Calculated properties

compound & space group & case & theory & remark & result \\
\hline
B2 thorium monoselenide (110) surface & - & 20.4 Å film & r2SCAN+SOC & - & specific surface energy 1.10 J/m2 \\
Sc$_{6}$Ru$_{5}$Ge (001) surface & Immm & 6.7 Å film & DFT-HSE06 & doubtful: it includes the strain energy of another functional's geometry & specific surface energy 2.38 J/m2 \\
MnAgIn$_{2}$SeS$_{3}$ & Cm & - & DFT-HSE06 & - & highest spin moment of any atom 4.339 Bohr magnetons \\
Zn$_{3}$Ta$_{2}$O$_{8}$ & C2/c & cobalt replacing tantalum, 1 in 4 & DFT-r2SCAN & - & lattice parameter a 8.746 Å; lattice parameter b 8.285 Å; unit-cell edge length c 9.372 Å; ⟨d⟩ from the doped site to its 6 NNs 1.860 Å; volumetric strain based on volume per atom -3.765 % \\
Sc$_{3}$Se$_{2}$S (001) surface & Immm & 22.8 Å film & DFT-r2SCAN & - & vacuum work function 3.08 eV \\
IrSi (iridium monosilicide) & P2$_{1}$/c & (010) slab, 20.5 Å film & DFT-r2SCAN & - & N(E) within ~0.2 eV of E$_{F}$ 0.179 states/eV per atom \\
K$_{2}$ScInO$_{4}$ & P2/m & - & SevenNet-l3i5 (machine-learned potential) & - & cell volume per atom 14.6 Å³ per atom \\
Rb$_{2}$CoO$_{3}$ (001) surface & Cmce & 13.0 Å film & DFT-PBEsol & not the ground state; doubtful: the gap is so narrow that the bands may be crossed or inverted & calculated energy band gap 0.05 eV \\
TiAl$_{8}$ (001) surface & I4/mmm & 3.9 Å film & EAM (force field) & - & specific surface energy 0.96 J/m2 \\
Zn$_{2}$SiF$_{8}$ (010) surface & C2/m & 9.7 Å film & DFT-HSE06 & - & ionization potential (IP) 10.06 eV \\
Cd4HgS3Se2 & Imm2 & (010) surface, 10.5 Å film & DFT (LDA) & - & E$_{vac}$ − E$_{CBM}$ 4.70 eV \\
Ca$_{2}$MgSe$_{3}$ & Immm & arsenic replacing selenium (site 2 of 2), 1 in 15 & B1WC & - & calculated largest eigenvalue gap in the neighborhood of the Fermi level 1.758 eV; calculated ε(lowest unoccupied) − ε(highest occupied) 0.819 eV; total magnetization of the cell 1 Bohr magnetons; highest spin moment of any atom 0.292 Bohr magnetons \\
Nb$_{2}$Ni$_{3}$Si (10-10) surface & P6$_{3}$/mmc & 4.2 Å film & PET-OMat-S (machine-learned potential) & - & specific surface energy 2.27 J/m2 \\
Ti$_{4}$TaN$_{4}$ & I4/m & neutral titanium vacancy, 36-atom cell, from the pure elements & DFT-HSE06 & doubtful: it includes the strain energy of another functional's geometry & defect formation enthalpy ΔH$_{f}$ 3.85 eV \\
Zr$_{5}$TiZn$_{6}$ & Cmmm & - & DFT-PBEsol & - & N(E) within ~0.4 eV of E$_{F}$ 0.558 states/eV per atom \\
Zr4PtCu & P4/mmm & neutral Cu vacancy, 24-atom cell & DFT-r2SCAN & - & N(E) within ~0.4 eV of E$_{F}$ 0.714 states/eV per atom \\
HfAuCuIn (110) surface & F-43m & 9.2 Å film & DFT-PBEsol & - & specific surface energy 1.39 J/m2 \\
ScMo2Al4 & I4/mmm & (101) surface, 16.5 Å film & DFT-r2SCAN & - & vacuum work function 4.60 eV \\
LiMgCl$_{2}$Br & P2$_{1}$/m & neutral lithium vacancy, 30-atom cell & vdW-DF-cx & - & total magnetization of the cell 0.916 Bohr magnetons; highest spin moment of any atom 0.191 Bohr magnetons \\
Co$_{2}$PdSi$_{2}$ (100) surface & P4/mbm & 6.6 Å film & DFT-PBEsol & - & specific surface energy 2.47 J/m2 \\
Ta$_{2}$W$_{9}$Mo & - & (10-10) slab, about 8 Å thick ({211} on the underlying cubic axes), with Co for the outermost W & DFT-r2SCAN & - & N(E) within ~0.2 eV of E$_{F}$ 0.662 states/eV per atom; spin polarization around the Fermi energy -6.89 %; highest spin moment of any atom 1.707 Bohr magnetons \\
BaAgZn$_{2}$Ga & C2 & - & DFT-PBEsol & - & N(E) within ~0.4 eV of E$_{F}$ 0.527 states/eV per atom \\
RuIr$_{4}$ (110) surface & I4/m & 17.1 Å film & r2SCAN+SOC & doubtful: it includes the strain energy of another functional's geometry & specific surface energy 3.40 J/m2 \\
Ti$_{2}$WB$_{2}$ (100) surface & P4/mbm & 9.0 Å film & DFT-PBEsol & - & N(E) within ~0.2 eV of E$_{F}$ 0.631 states/eV per atom \\